DFT results

We ran r2SCAN+rVV10 on triclinic CsPO2S (P-1, no. 2) (temp. 300 K) and found that its heat-capacity-weighted mean anharmonic linewidth relative to frequency (%) is 4.3.

We ran r2SCAN on triclinic K2MgMo2O8·2H2O (P-1, no. 2) (temp. 300 K) and found that its heat-capacity-weighted mean anharmonic linewidth relative to frequency (%) is 3.9.

We ran r2SCAN on alpha-Na3PO4 (temp. 300 K) and found that its heat-capacity-weighted mean anharmonic linewidth relative to frequency (%) is 5.3.

When trigonal CaAlSiH (P3m1, no. 156) (temp. 600 K) is calculated with r2SCAN, the heat-capacity-weighted mean anharmonic linewidth relative to frequency (%) is 4.4.

When Lu(OH)2Cl (P21/m) (at 300 K) is calculated with r2SCAN+rVV10, the heat-capacity-weighted mean anharmonic linewidth relative to frequency (%) is 1.8.

When monoclinic CdSeO4·H2O (P2_1/c, no. 14) (temp. 300 K) is calculated with r2SCAN, the heat-capacity-weighted mean anharmonic linewidth relative to frequency (%) is 3.3.

We ran r2SCAN on K3NpO4(OH)2·2H2O (P21/c) (at 300 K) and found that its heat-capacity-weighted mean anharmonic linewidth relative to frequency (%) is 4.9.

We ran r2SCAN on monoclinic NaC2O2 (P2_1/c, no. 14) (temp. 300 K) and found that its heat-capacity-weighted mean anharmonic linewidth relative to frequency (%) is 4.4.